1. Pt<sub>2</sub>Sn<sub>2</sub>S<sub>7</sub>Te in Cm, strained +3.6% in shear between [001] and [010]: HSEsol calculated direct band gap 1.369 eV
2. InCs<sub>2</sub>Sb in Amm2: optB88-vdW volume per atom 47.9 A^3/atom